DFT results

a Ge dangling bond (backed by two Ge and one O) near the interface of Al2O3 on Ge(001), 0.3 Å into the Ge from interface 2, the lower (001) face of Ge against Al2O3, total charge 0, reaction: Ge• + HF → Ge-F + H by DFT-r2SCAN (remark: one path at one site in one model; the released atom ends up bonded, not free; the start was held apart, and is no minimum; not checked against measurements) => ΔE_rxn -0.22 eV
a-SiO2 (4.1 OH/nm²), tricarbonyl(2,3-dimethylbutadiene)ruthenium adsorbed on a full inhibitor layer of (dimethylamino)trimethylsilane (bound by SiMe3(NMe2) + H* → SiC3H9* + C2H7N; 2.8 per nm²), less one molecule per cell,, 1.45 nm² periodic slab, gas held at 10 Pa by transition-state theory on ωB97M-V//r2SCAN+rVV10 (remark: not checked against measurements; one patch of a glass that a learned potential made; the slab has a lower form; with estimated vibrations) => log10 θ_mol,eq (fractional, non-reactive) at 250 °C -8.4
amorphous In-Zn oxide (In:Zn = 1:2), In atom (bonded to 5 O and 1 H; to 6 O without the defect; 2.17 Å from the defect) at an O vacancy holding two H (charge 0; as two H on metals; the missing O was bonded to 2 In and 2 Zn; nearest metals Zn at 1.9 Å, In at 2.1 Å, In at 2.2 Å, Zn at 3.0 Å and Zn at 3.3 Å) by DFT-r2SCAN (remark: such values missed their lab check, which had only other elements; a learned potential made the glass) => ¹¹⁵In quadrupolar coupling constant C_Q 119 MHz, EFG asymmetry parameter η 0.15
lone tantalum (Ta) atom on free-standing monolayer hexagonal BN with a single B vacancy whose 3 surrounding atoms are O-substituted, where the atom settles on the sheet by r2SCAN+rVV10 (remark: this method missed its lab check) => distance of the atom from the monolayer mid-plane 1.57 Å
elementary step *HBr → *Br + *H on Mo(111) by optB88-vdW//rev-vdW-DF2 (remark: not checked against measurements) => reaction energy with each species adsorbed separately -2.50 eV
LiSr2Ge3 [No. 70], structure optimized with r2SCAN, axes chosen so that c > b > a by r2SCAN + Boltzmann transport with a constant mean free path (remark: this method missed its lab check; its Fermi surface is small, so slight doping could change this greatly; the bands' parts of the mean Hall coefficient nearly cancel, so unequal scattering could change even its sign; so anisotropic that a polycrystal's value can lie far from the mean) => n_H(295 K) from the magnitude of the mean Hall coefficient 0.309 ×10²² cm⁻³, μ_Hall/ℓ (T = 295 K, MFP ℓ in nm) 1.19 cm²/(V s)
reaction H2* + F* → HF* + H* on Mo/N-terminated β-Mo2N(001) by rev-vdW-DF2 (remark: not checked against measurements) => reaction energy with each species adsorbed separately 1.05 eV
interstitial Al in porous organosilicate glass (SiCOH) (methyl:Si ratio 2:3), charge 0 e, most stable site in each amorphous cell, cell-averaged by HSE06 on r2SCAN geometries (remark: not checked against measurements; the glass is a bond-switching model) => E_sol vs. isolated Al atom -1.18 eV
unpassivated Co(0001) surface, reaction HfCl4 → HfCl3* + Cl* (dissociative adsorption), 0.84 nm² surface cell by rev-vdW-DF2//r2SCAN+rVV10 (remark: r2SCAN+rVV10 missed its lab check on barriers) => E_a (relative to the adsorbed state) 0.10 eV, apparent activation energy (TS relative to the separated reactants) -1.75 eV, E_a,rev 0.10 eV, E_a,overall (largest energy increase from any state to a later one) 0.10 eV
substrate-free HfO2 film with a thickness of 6 cation layers, cut parallel to the (001) plane of the polar Pca21 crystal, polar axis c, 1×2 cell, with 2 × (OH⁻ added on the positive face and H⁺ added on the negative face), doped with 1 Nb for Hf and 1 N for O per 52 Å² cell, dopants in the outermost cation layer at the polarization's negative face by r2SCAN on r2SCAN+rVV10 geometries (remark: the same calculation in r2SCAN+rVV10 missed its lab check) => segregation energy from the film's middle (negative if favorable) -1.218 eV per Nb
amorphous 1:3:6 indium-gallium-zinc oxide, In atom (bonded to 6 O; 3.86 Å from the defect) at an O vacancy holding two H (charge +2; as one H on metal and a hydroxyl; the missing O was bonded to 1 In, 1 Ga and 2 Zn; nearest metals Ga at 1.9 Å, Zn at 2.0 Å, Zn at 2.2 Å, In at 3.1 Å and Ga at 3.5 Å) by DFT-r2SCAN (remark: not checked against measurements; a learned potential made the glass; without the cell's charged background, about 0.2 eV higher per unit of positive charge; with the core hole its sign may differ) => In 1s BE shift (initial state only) vs. mean In BE of the defect-free film -0.07 eV, initial-state In 1s core-level binding energy shift relative to the same atom in the defect-free structure -0.07 eV
CoF(CO) → Co(CO) + F (gas phase) by ωB97M-V//ωB97X-D3(BJ) (remark: not checked against measurements; spin-contaminated) => BDE at 0 K 5.53 eV
SiBrI2* decomposition to SiI2* + Br* on the Si termination of C49-TiSi2(021) in the a < c < b cell setting by harmonic transition-state theory on optB88-vdW//rev-vdW-DF2 (remark: the same calculation in rev-vdW-DF2 missed its lab check on barriers; an adsorbate has partly split; the barrier may be far too high, as the path may not begin at the reactant's lowest pose; an earlier saddle may be higher) => base-10 logarithm of the per-site reverse rate constant in s⁻¹ at 300 °C and unit coverages 3.7
Rh(CH2CHCH2)(CO) + CH3CH2I → Rh(CH2CHCH2)(C2H5)I(CO) (gas phase, oxidative addition) by transition-state theory with Eckart tunneling on r2SCAN-D4//ωB97X-D3(BJ) (remark: the same calculation in ωB97M-V missed its lab check on rates; overstated, as the saddle lies below the reactants; may be far slower at low pressure; backside and radical paths weren't searched) => base-10 logarithm of the limiting high-pressure rate constant k_∞ in cm³ molecule⁻¹ s⁻¹ at 100 °C -9.6, base-10 logarithm of the limiting high-pressure rate constant k_∞ in cm³ molecule⁻¹ s⁻¹ at 200 °C -10.2, base-10 logarithm of the limiting high-pressure rate constant k_∞ in cm³ molecule⁻¹ s⁻¹ at 300 °C -11.0, base-10 logarithm of the limiting high-pressure rate constant k_∞ in cm³ molecule⁻¹ s⁻¹ at 400 °C -11.7
Ru(0001) whose terrace holds 6.0 Cl atoms per nm², etch step *RuCl + *Cl → RuCl2(g) (the Ru is an adatom, and takes Cl from the terrace), 1.01 nm² surface cell by rev-vdW-DF2//r2SCAN+rVV10 (remark: not checked against measurements; its electronic state is in doubt) => ΔE‡ 0.18 eV, energy barrier of the back reaction from the adsorbed products 0.09 eV
bare RuAl (110) substrate, surface Ru atom (bonded to 6 Al and 4 Ru, and to O of the adsorbate; 0.1 Å above the adsorbate-free surface's top heavy atom; one of 2 alike) beside reacted W(CO)6 (split into C4O4W (on Al and Ru) and 2 × CO (on Ru)), coverage 1.00 × 10¹⁴ cm⁻² by RPBE ΔSCF on r2SCAN+rVV10 geometries (remark: its lab check passed, but had no case like this; its calibration, in a metal, may not carry over; other products may be lower) => E_B(Ru 3d5/2) (E_F = 0, calibrated to one experimental line) 278.69 eV